Calculated properties

Formula & Space group & Theory & Remark & Energy of mixing from Ta4GaTe4S4 and Ta4GaSe4S4 in the F-43m structure [meV/atom] \\
\hline
Ta₄GaTeSe₃S₄ & R3m, #160 & r2SCAN+SOC & doubtful: the cell and its end members may not have kept one structure & 6.057 \\